Computed values

GGA-PBEsol gives Sn₂Zn₂S₃Se (#156) (remark: without LO-TO splitting) an ω_max(Γ) of 323 cm⁻¹.